A surface In atom (bonded to 3 P, and to O of the adsorbate; 0.5 Å below the adsorbate-free surface's top heavy atom) beside intact adsorbed MeOH on clean InP(110) slab (adsorbate coverage of 0.68 per nm²) was studied in PBEsol ΔSCF on r2SCAN+rVV10 geometries (remark: its lab check passed, but had no case like this), where its indium 3d5/2 core-electron binding energy shift (ΔCEBE) from the same level in the substrate equals 0.11 eV.

An In atom (in C2H6In; bonded to 2 C, and to 2 O of the surface) of reacted InMe3 (split into C2H6In (on O) and CH3 (on Al)) on amorphous Al2O3 bearing 7.2 OH groups per square nanometer (adsorbate coverage of 0.90 per nm²) was studied in HSE06 ΔSCF on r2SCAN+rVV10 geometries (remark: not checked against measurements; one small patch, and a learned potential made the glass; the surface is metastable, as it has a lower form; other products may be lower), where its In 3d5/2 CLS w.r.t. In bound to 3 C in gaseous Me3In equals -0.70 eV.

Within HSE06 ΔSCF on r2SCAN+rVV10 geometries, a surface In atom (bonded to 5 O; 1.2 Å below the surface's top heavy atom; one of 3 alike) of fluorinated bixbyite In2O3(111), with 3.4 bridging F per nm² (remark: its lab check passed, but had no case like this) is found to have an indium 3d5/2 core-electron binding energy shift (ΔCEBE) from the same level in the substrate of 0.17 eV.